When MnRh7 (Fm-3m, cubic) is calculated with r2SCAN, the Mn 3d contribution to N(EF) in states per eV per Mn atom is 0.50 and the Rh 4d contribution to N(EF) in states per eV per Rh atom is 1.07.

We ran r2SCAN on Li2AgAsO4 (I-42m) and found that its O quadrupolar coupling constant CQ (absolute value) is 7.39 MHz and its highest NQR transition frequency for O is 2.21 MHz.

When HfTeO5 (C2/c, monoclinic) is calculated with r2SCAN, the 5d orbital population per Hf atom (occupied states) is 1.7, the barycentre of the filled part of the Hf 5d band referenced to the valence band edge Ev is -3.71 eV, the 5s orbital population per Te atom (occupied states) is 0.6, the barycentre of the filled part of the Te 5s band referenced to the valence band edge Ev is -10.14 eV, the 5p orbital population per Te atom (occupied states) is 1.2 and the barycentre of the filled part of the Te 5p band referenced to the valence band edge Ev is -6.19 eV.

We ran r2SCAN on Sc6SiTe3Se2 (C2/m, monoclinic) and found that its free-carrier plasma frequency is 3.03 eV, its vF,rms is 3.92 ×10⁵ m/s, its λ × ρ0 is 21.7 ×10⁻¹⁶ Ω m², its min. plasma freq. is 2.14 eV, its max. plasma freq. is 3.43 eV and its electrical resistivity times electron mean free path (ρ·λ) for transport along the best axis is 17.0 ×10⁻¹⁶ Ω m².